Calculated properties

Compound, Method, Remark, Result
Ta diffusion along the symmetric tilt grain boundary of hcp Ru with boundary plane (11-22) and tilt axis [1-100], r²SCAN, this method missed its lab check, "activation enthalpy of diffusion in the [1-100] direction, including any defect formation enthalpy 4.25 eV; activation enthalpy of diffusion in the [11-2-3] direction, including any defect formation enthalpy 3.71 eV; change in diffusion activation energy from bulk to boundary (direction of lowest activation energy) -1.39 eV; Qgb − Qv + E_seg (minimum over directions, E_seg < 0 for segregation) -1.73 eV"
Ta diffusion along the Σ3 (111)[1-10] symmetric tilt grain boundary in fcc Rh, RPBE, the same calculation in r2SCAN missed its lab check, "activation enthalpy of diffusion in the [1-10] direction, including any defect formation enthalpy 3.11 eV; activation enthalpy of diffusion in the [11-2] direction, including any defect formation enthalpy 3.11 eV; change in diffusion activation energy from bulk to boundary (direction of lowest activation energy) -0.34 eV; Qgb − Qv + E_seg (minimum over directions, E_seg < 0 for segregation) -0.41 eV"
"Th diffusion along the symmetrical [1-10] tilt boundary (Σ = 3, (112) boundary plane) in face-centred cubic Ir", PBEsol, the same calculation in r2SCAN missed its lab check, "activation enthalpy of diffusion in the [1-10] direction, including any defect formation enthalpy 2.84 eV; activation enthalpy of diffusion in the [11-1] direction, including any defect formation enthalpy 3.67 eV; change in diffusion activation energy from bulk to boundary (direction of lowest activation energy) -0.54 eV; Qgb − Qv + E_seg (minimum over directions, E_seg < 0 for segregation) -2.47 eV"
grain-boundary diffusion of Mo in the Σ9 (114)[1-10] symmetric tilt boundary of bcc W, r²SCAN, this method missed its lab check, "activation enthalpy of diffusion in the [1-10] direction, including any defect formation enthalpy 2.75 eV; activation enthalpy of diffusion in the [22-1] direction, including any defect formation enthalpy 3.45 eV; change in diffusion activation energy from bulk to boundary (direction of lowest activation energy) -2.67 eV; Qgb − Qv + E_seg (minimum over directions, E_seg < 0 for segregation) -2.87 eV"